When the reaction O-H* + O-Mg(EtCp)* → (O)2Mg* + EtCpH (later ligand exchange; following O-H* + Mg(EtCp)2 → O-Mg(EtCp)* + EtCpH; the grafted Mg is bonded to one O and two OH of the surface) on hydroxylated MgO(111), with 13.1 bridging OH per nm² (0.91 nm² cell) is calculated with HSE06-D3(BJ)//r2SCAN+rVV10, the calculated thin-slab Eg including surface states prior to reaction is 3.25 eV, the vacuum-referenced highest occupied level of the unreacted slab is -5.64 eV, the lowest unoccupied eigenvalue of the slab prior to the step (E_vac = 0) is -2.39 eV, the calculated thin-slab band gap with surface states for the product surface after any gaseous product has desorbed is 3.46 eV, the slab HOMO energy vs. vacuum after reaction (any gas-phase product removed) is -4.50 eV and the energy of the slab's lowest unoccupied state relative to the vacuum level after reaction and removal of any gas-phase product is -1.03 eV.

We ran HSE06-D3(BJ)//r2SCAN+rVV10 on the reaction O-AsCl2* + H2O → O-AsCl(OH)* + HCl (co-reactant's ligand exchange; following O-H* + AsCl3 → O-AsCl2* + HCl; the grafted As is bonded to one O of the surface) on α-cristobalite SiO2(101) with 4.9 single silanols per nm² (1.63 nm² cell) and found that its calculated thin-slab Eg including surface states prior to reaction is 6.10 eV, its vacuum-referenced highest occupied level of the unreacted slab is -8.32 eV, its lowest unoccupied eigenvalue of the slab prior to the step (E_vac = 0) is -2.22 eV, its calculated thin-slab Eg at the TS including surface states is 5.16 eV, its calculated thin-slab band gap with surface states for the product surface after any gaseous product has desorbed is 6.66 eV and its slab HOMO energy vs. vacuum after reaction (any gas-phase product removed) is -8.52 eV.

When the etch step (*Ge)2GeF2 + Br2(g) → (*Ge)GeBrF2 + *GeBr (Br2 breaking the Ge-Ge back bond; once the site has reacted with 1 F2) on Ge(100)-(2×1), with one F on each dimer atom (1.28 nm² cell) is calculated with HSE06-D3(BJ)//r2SCAN+rVV10 (remark: its k-points omit Γ, so the gap may be too wide), the calculated Eg of the thin slab before reaction, surface states included is 1.75 eV, the vacuum-aligned HOMO level of the starting slab is -7.62 eV, the vacuum-referenced lowest unoccupied eigenvalue of the slab prior to the step is -5.87 eV, the calculated electronic band gap of the thin slab model at the end of the step, including surface states, with any evolved gas removed is 1.77 eV, the highest occupied energy level of the slab relative to vacuum after the reaction step and removal of any gaseous product is -7.60 eV and the slab LUMO energy vs. vacuum after reaction, with any gas-phase product removed is -5.83 eV.

When the reaction ZrCl4 → ZrCl3* + Cl* (dissociative adsorption) on bare β-Si3N4(0001) (simulation box cross-sectional area: 1.50 nm2) is calculated with HSE06-D3(BJ)//r2SCAN+rVV10 (remark: other bonds change too), the calculated thin-slab Eg at the TS including surface states is 2.51 eV.

When the etch step *In + *PH2 + HF(g) → *In-F + PH3(g) (HF turning PH2 into PH3; once the site has reacted with 2 HF) on pristine InP(110) (simulation box with 1.47 nm² in-plane area) is calculated with HSE06-D3(BJ)//r2SCAN+rVV10 (remark: its k-points omit Γ, so the gap may be too wide), the calculated Eg of the thin slab before reaction, surface states included is 2.32 eV, the vacuum-aligned HOMO level of the starting slab is -5.91 eV, the vacuum-referenced lowest unoccupied eigenvalue of the slab prior to the step is -3.59 eV, the calculated electronic band gap of the thin slab model at the end of the step, including surface states, with any evolved gas removed is 2.30 eV, the highest occupied energy level of the slab relative to vacuum after the reaction step and removal of any gaseous product is -6.27 eV and the slab LUMO energy vs. vacuum after reaction, with any gas-phase product removed is -3.96 eV.

When the etch step (*N)(*O)2SiF + HF(g) → (*N)(*O)SiF2 + *OH (HF breaking the Si-O back bond, with a neighbouring group of the surface as the proton's relay) on NH₂/OH/NH-terminated a-Si₂N₂O (1.7, 3.4 and 3.4 groups/nm², respectively) (reacting Si (pre-reaction bonds Si–F 1.59, Si–O 1.62/1.62, Si–N 1.70 Å), 1.62 Å bond broken, 1.18 nm² slab cell) is calculated with HSE06-D3(BJ)//r2SCAN+rVV10 (remark: one patch of a glass that a learned potential made; one site of one small amorphous model; the surface is metastable, as it has a lower form), the calculated Eg of the thin slab before reaction, surface states included is 5.28 eV, the vacuum-aligned HOMO level of the starting slab is -6.67 eV and the vacuum-referenced lowest unoccupied eigenvalue of the slab prior to the step is -1.39 eV.

When the etch step *InBr + HBr(g) → *InBr-Br + H (on 1 O), where Br is shared with In (HBr splitting its H-Br bond; once the site has reacted with 1 HBr) on bare (111)-oriented bixbyite In₂O₃ surface (simulation box with 1.78 nm² in-plane area) is calculated with HSE06-D3(BJ)//r2SCAN+rVV10, the calculated Eg of the thin slab before reaction, surface states included is 2.39 eV, the vacuum-aligned HOMO level of the starting slab is -7.21 eV and the vacuum-referenced lowest unoccupied eigenvalue of the slab prior to the step is -4.82 eV.

When the etch step (*Si)(*SiH)2SiF + H2O2(g) → (*Si)(*SiH)SiF(OH) + *SiH(OH) (H2O2 breaking the Si-Si chain bond) on H/Si(110) at a coverage of one H on every top-layer Si atom (simulation box with 1.25 nm² in-plane area) is calculated with HSE06-D3(BJ)//r2SCAN+rVV10 (remark: its k-points omit Γ, so the gap may be too wide), the calculated Eg of the thin slab before reaction, surface states included is 2.51 eV, the vacuum-aligned HOMO level of the starting slab is -5.69 eV, the vacuum-referenced lowest unoccupied eigenvalue of the slab prior to the step is -3.18 eV, the calculated electronic band gap of the thin slab model at the end of the step, including surface states, with any evolved gas removed is 2.49 eV, the highest occupied energy level of the slab relative to vacuum after the reaction step and removal of any gaseous product is -5.48 eV and the slab LUMO energy vs. vacuum after reaction, with any gas-phase product removed is -2.99 eV.

We ran HSE06-D3(BJ)//r2SCAN+rVV10 on the reaction O-AlEt2* + H2O → O-AlEt(OH)* + C2H6 (co-reactant's ligand exchange; following O-H* + AlEt3 → O-AlEt2* + C2H6; the grafted Al is bonded to one O and one OH of the surface) on monoclinic HfO₂(1̄11) hydroxylated to 2.3 terminal OH/nm² and 2.3 bridging OH/nm² (simulation box cross-sectional area: 1.31 nm2) and found that its calculated thin-slab Eg including surface states prior to reaction is 4.73 eV, its vacuum-referenced highest occupied level of the unreacted slab is -6.51 eV, its lowest unoccupied eigenvalue of the slab prior to the step (E_vac = 0) is -1.78 eV, its calculated thin-slab Eg at the TS including surface states is 5.28 eV, its calculated thin-slab band gap with surface states for the product surface after any gaseous product has desorbed is 5.42 eV and its slab HOMO energy vs. vacuum after reaction (any gas-phase product removed) is -7.07 eV.

When the reaction N-H* + AlMe3 → N-AlMe2* + CH4 (first ligand exchange) on NH₂/H-terminated GaN(101̄0) (one NH₂ per surface Ga, one H per surface N) (simulation box cross-sectional area: 0.99 nm2) is calculated with HSE06-D3(BJ)//r2SCAN+rVV10, the calculated thin-slab Eg including surface states prior to reaction is 3.57 eV, the vacuum-referenced highest occupied level of the unreacted slab is -5.72 eV, the lowest unoccupied eigenvalue of the slab prior to the step (E_vac = 0) is -2.15 eV, the calculated thin-slab band gap with surface states for the product surface after any gaseous product has desorbed is 3.23 eV, the slab HOMO energy vs. vacuum after reaction (any gas-phase product removed) is -6.16 eV and the energy of the slab's lowest unoccupied state relative to the vacuum level after reaction and removal of any gas-phase product is -2.93 eV.